{"formula": "F_O defect in a-In-Ga-O (In/Ga = 3/1)", "case": "charge -1, as a fluoride ion, with two electrons trapped near it, with F bonded to Ga at 1.98 Å, Ga at 2.21 Å, In at 2.24 Å", "xc": "r2SCAN", "remark": "a learned potential made the glass; in a larger cell the conduction band may take its electrons", "highest local vibrational mode frequency of the defect (harmonic, frozen host) [1/cm]": 367, "Bader charge q_Bader of that F [e]": -0.80}
{"formula": "interstitial F in amorphous In-Ga-Zn oxide (In:Ga:Zn = 3:1:1)", "case": "charge -1, as a fluoride ion, with F bonded to In at 2.20 Å, In at 2.32 Å, In at 2.52 Å", "xc": "r2SCAN", "remark": "a learned potential made the glass", "highest local vibrational mode frequency of the defect (harmonic, frozen host) [1/cm]": 320, "Bader charge q_Bader of that F [e]": -0.80}